With ωB97M-V//ωB97X-D3(BJ), we obtain for gaseous CH3NHC(CH)CH3 (remark: not checked against measurements) an adiabatic ionization energy (the cation is rearranged) of 4.57 eV.
Calculations on gaseous SnMe2(CH2Ph) (name: (benzyl)dimethyltin) with ωB97M-V//ωB97X-D3(BJ) (remark: not checked against measurements) yield an adiabatic ionization energy of 6.04 eV.